Q: What does DFT-PBEsol give for WRhNi6 in I4/mmm (remark: without LO-TO splitting)?
A: The top optical phonon is 278 cm⁻¹.

Task: estimate the HSE12 result for the (11-20) surface plane of CoAg in P3m1 (8.1 Å thin film) (remark: doubtful: the cells may be in different spin or electronic states, so their differences needn't come from the stated change).
Answer: density of states within about 0.2 eV of the Fermi level 0.251 states/eV per atom, spin polarisation near the Fermi level -12.33 % and largest spin moment on one atom 2.085 μB

Q: What does DFT-PBEsol give for MgOsO4 in Cmmm?
A: The volume is 10.8 Å³ per atom.

Task: estimate the HISS result for W2Al5 in P4/mbm.
Answer: density of states within about 0.4 eV of the Fermi level 0.325 states/eV per atom